First-principles data

With r2SCAN+rVV10, we obtain for tetragonal TiMnPt2 in I4/mmm, No. 139 a density of states within about 0.4 eV of the Fermi level of 0.648 states/eV per atom, a spin polarisation near the Fermi level of -41.99 % and a largest spin moment on one atom of 3.947 μB.

Calculations on GaBNSb in Cm with r2SCAN meta-GGA yield a density of states within about 0.4 eV of the Fermi level of 0.118 states/eV per atom.

Calculations on MgAg2Se4 in I41/a with r2SCAN+SOC (remark: doubtful: the average over energy may be far from the value at the Fermi level itself, and can even change the other way) yield a density of states within about 0.4 eV of the Fermi level of 0.300 states/eV per atom.

With HISS, we obtain for V3Mn2Pd in P4/mmm a density of states within about 0.4 eV of the Fermi level of 0.440 states/eV per atom.

With HSE06 hybrid DFT, we obtain for tetragonal FeN in I4/mmm, No. 139 a density of states within about 0.4 eV of the Fermi level of 0.219 states/eV per atom, a highest zone-centre vibration of the computed cell of 536.4 cm⁻¹ and a largest spin moment on one atom of 3.968 μB.

Calculations on W2NiAl3 in R-3m with DFT (PBEsol) yield a density of states within about 0.4 eV of the Fermi level of 0.372 states/eV per atom.

Calculations on Ba2Mg3CdGe4 in C222 with DFT (PBEsol) yield a density of states within about 0.4 eV of the Fermi level of 0.352 states/eV per atom, a shear modulus (Hill average) of 32.42 GPa, a Young's modulus (Hill average) of 79.69 GPa, a highest zone-centre vibration of the computed cell of 264.1 cm⁻¹, an energy of mixing from BaMg2Ge2 and BaCd2Ge2 in the I4/mmm structure of -8.672 meV/atom and a Poisson's ratio (Hill average) of 0.229.

With HSE06 hybrid DFT, we obtain for NbZr4TiN6 in P4mm a density of states within about 0.4 eV of the Fermi level of 0.305 states/eV per atom.